DFT results

| formula | space group | functional | electron-phonon coupling strength calculated with r2SCAN at a hole concentration of 0.1 per atom | logarithmic average frequency of the Eliashberg function α²F(ω) from r2SCAN with 0.1 doped holes per atom [meV] | anisotropic Tc at a doping of 0.1 holes per atom (r2SCAN) [K] | superconducting Tc at 0.1 holes/atom (r2SCAN) [K] |
|---|---|---|---|---|---|---|
| Cu2CdGeTe2S2 | C2 | DFT-r2SCAN | 0.29 | 11.3 | 0.0 | 0.0 |
| CdBe4Te5 | I-4m2 | DFT-r2SCAN | 0.28 | 15.7 | 0.1 | 0.0 |
| Sc4C3 | I-43d | DFT-r2SCAN | 0.39 | 27.4 | 0.8 | 1.0 |
| Ga2GeS | I-42d | DFT-r2SCAN | 1.39 | 12.5 | 17.0 | 16.5 |
| CuCd2GaTe4 | I-42m | DFT-r2SCAN | 0.22 | 7.2 | 0.0 | 0.0 |
| HgAu2SiTeSe3 | Cm | DFT-r2SCAN | 0.41 | 5.3 | 0.3 | 0.2 |
| chalcopyrite CuGaTe2 | - | DFT-r2SCAN | 0.19 | 9.7 | 0.0 | 0.0 |
| LiBeP | P4/nmm | DFT-r2SCAN | 0.44 | 34.0 | 2.3 | 2.3 |
| Ag3AsS4 | Pmn2_1 | DFT-r2SCAN | 1.17 | 5.1 | 5.1 | 4.9 |
| Ca3AsP2 | P-62m | DFT-r2SCAN | 0.25 | 18.2 | 0.0 | 0.0 |
| Ag2InGaTe4 | I-4 | DFT-r2SCAN | 0.31 | 6.3 | 0.0 | 0.0 |
| AgHg2GaTe4 | I-42m | DFT-r2SCAN | 0.32 | 5.5 | 0.0 | 0.0 |